gas-phase dissociative electron attachment e⁻ + SiEtF2 → SiF2 + C2H5⁻ by PBE0-D3(BJ)//ωB97X-D3(BJ) (remark: not checked against measurements) => thermochemical reaction threshold ΔE(0 K) 2.13 eV
OH⁻ + V(OH)3 fragmentation channel in DEA to gaseous V(OH)4 by PBE0-D3(BJ)//ωB97X-D3(BJ) (remark: not checked against measurements) => thermochemical reaction threshold ΔE(0 K) 2.24 eV
gas-phase ion-pair formation e⁻ + SiMe3(NEtMe) → SiMe2(NEtMe)⁺ + CH3⁻ + e⁻ by PBE0-D3(BJ)//ωB97X-D3(BJ) (remark: not checked against measurements) => thermochemical reaction threshold ΔE(0 K) 9.19 eV
Fe–S bond scission on electron attachment to gas-phase FeS giving Fe⁻ and neutral S by r2SCAN-D4//ωB97X-D3(BJ) (remark: not checked against measurements) => thermochemical reaction threshold ΔE(0 K) 3.44 eV
PF3⁻ + Ru(PF3)2 fragmentation channel in DEA to gaseous Ru(PF3)3 by PBE0-D3(BJ)//ωB97X-D3(BJ) (remark: not checked against measurements; a ground state's spin is unsure) => thermochemical reaction threshold ΔE(0 K) 1.90 eV
gas-phase dissociative electron attachment e⁻ + SeHMe → SeH⁻ + CH3 by B2GP-PLYP-D3(BJ)//ωB97X-D3(BJ) (remark: not checked against measurements) => thermochemical reaction threshold ΔE(0 K) 0.51 eV
gas-phase dissociative ionization e⁻ + Si(OH)2(OEt) → Si(OH)2 + OEt⁺ (rearranged) + 2 e⁻ by PBE0-D3(BJ)//ωB97X-D3(BJ) (remark: not checked against measurements) => thermochemical reaction threshold ΔE(0 K) 9.19 eV
dissociative electron attachment to gas-phase YH3 yielding YH2⁻ + H by PBE0-D3(BJ)//ωB97X-D3(BJ) (remark: not checked against measurements) => thermochemical reaction threshold ΔE(0 K) 2.13 eV
gas-phase dissociative electron attachment e⁻ + SnMe2Et → SnMeEt⁻ + CH3 by PBE0-D3(BJ)//ωB97X-D3(BJ) (remark: not checked against measurements) => thermochemical reaction threshold ΔE(0 K) 0.88 eV
gas-phase dissociative ionization e⁻ + SiMeEt → SiEt + CH3⁺ + 2 e⁻ by ωB97M-V//ωB97X-D3(BJ) (remark: not checked against measurements) => thermochemical reaction threshold ΔE(0 K) 12.97 eV
gas-phase dissociative ionization e⁻ + Hf(OMe)3(SMe) → Hf(OMe)2(SMe)⁺ + OCH3 + 2 e⁻ by r2SCAN-D4//ωB97X-D3(BJ) (remark: not checked against measurements) => thermochemical reaction threshold ΔE(0 K) 11.01 eV
the gas-phase dissociative ionization e⁻ + RuF(OH) → RuF + OH⁺ + 2 e⁻ by B2GP-PLYP-D3(BJ)//ωB97X-D3(BJ) (remark: not checked against measurements) => thermochemical reaction threshold ΔE(0 K) 17.05 eV